DFT results

formula	space group	system	theory	result
triclinic Cs$_{3}$C$_{14}$	P$\bar{1}$, #2	(001) face	r2SCAN+rVV10	E$_{surf}$ 0.18 J m⁻²
triclinic MoMgO$_{4}$	P$\bar{1}$, #2	-	r2SCAN+rVV10	compression modulus 71 GPa
tetragonal AlTiRu$_{2}$	P4/mmm, #123	-	DFT (r2SCAN)	ρ 8.33 g cm⁻³; ΔE vs. competing phases -1 meV atom⁻¹; E$_{coh}$ 6.04 eV atom⁻¹; DOS at E$_{F}$ 0.58 per eV per atom
trigonal TiTl$_{2}$F$_{6}$	P$\bar{3}$m1, #164	-	r2SCAN+U+rVV10	shear modulus 14 GPa; elastic modulus (E) 37 GPa